{"compound": "solid Fe(C5H4Cl)2 (C5H4Cl has SMILES Clc1cc[cH-]c1)", "system": "molecular crystal, space group C2/c, 2 formula units per primitive cell", "method": "rev-vdW-DF2", "remark": "this method missed its lab check on differences between like compounds", "ZPE correction to the sublimation energy [kJ mol⁻¹]": -3.3}
{"compound": "solid Ti(C15H39N4Si3)(NHtBu) (C15H39N4Si3 has SMILES C[Si](C)(C)[N-]CCN(CC[N-][Si](C)(C)C)CC[N-][Si](C)(C)C)", "system": "molecular crystal, space group Cc, 2 formula units per primitive cell, hypothetical packing copied from the Zr analogue, an ordered model of a disordered crystal", "method": "rev-vdW-DF2", "remark": "this method missed its lab check on differences between like compounds", "ZPE correction to the sublimation energy [kJ mol⁻¹]": -1.1}
{"compound": "solid Mn(C14H23)2 (C14H23 has SMILES CC(C)c1cc(C(C)C)c(C(C)C)[cH-]1)", "system": "molecular crystal, space group P-1, 1 formula unit per primitive cell", "method": "rev-vdW-DF2", "remark": "this method missed its lab check on differences between like compounds", "ZPE correction to the sublimation energy [kJ mol⁻¹]": -3.1}
{"compound": "solid In(tBu)3", "system": "molecular crystal, space group P21/c, 4 formula units per primitive cell", "method": "rev-vdW-DF2", "remark": "this method missed its lab check on differences between like compounds", "ZPE correction to the sublimation energy [kJ mol⁻¹]": -3.0}
{"compound": "sublimation Ti2(thd)2(OiPr)6(s) → Ti2(thd)2(OiPr)6(g)", "system": "molecular crystal, space group P-1, 1 formula unit per primitive cell, hypothetical packing copied from the Hf analogue, an ordered model of a disordered crystal", "method": "rev-vdW-DF2", "remark": "this method missed its lab check on differences between like compounds", "ZPE correction to the sublimation energy [kJ mol⁻¹]": -2.3}
{"compound": "Mn(C11H12N)(CO)3 in solid form", "system": "molecular crystal, space group P-1, 2 formula units per primitive cell", "method": "rev-vdW-DF2", "remark": "this method missed its lab check on differences between like compounds", "ZPE correction to the sublimation energy [kJ mol⁻¹]": -3.8}
{"compound": "solid Sn(S2CNEt2)4", "system": "molecular crystal, space group C2/c, 2 formula units per primitive cell", "method": "rev-vdW-DF2", "remark": "this method missed its lab check on differences between like compounds", "ZPE correction to the sublimation energy [kJ mol⁻¹]": -6.0}
{"compound": "the sublimation Dy(C5H5)2Cl(s) → Dy(C5H5)2Cl(g)", "system": "chain structure, space group P212121, 4 formula units per primitive cell", "method": "rev-vdW-DF2", "remark": "this method missed its lab check on differences between like compounds", "ZPE correction to the sublimation energy [kJ mol⁻¹]": -4.3}